GGA-PBEsol run on Cd4SSe2Te [Amm2], at 8 GPa finished: mean atomic volume = 25.3 Å³/atom
HSE03 run on Ta-Co-Ir-Ni compound TaCoIrNi [Pmmm] finished: magnetic moment = 0.27 μB per atom